First-principles data

orthorhombic bismuth tantalate
functional: HSEsol
electronic permittivity: 5.06

YAlO3 in Pnma
functional: PBE0
static permittivity: 16.6
experiment: static permittivity 16 (298 K)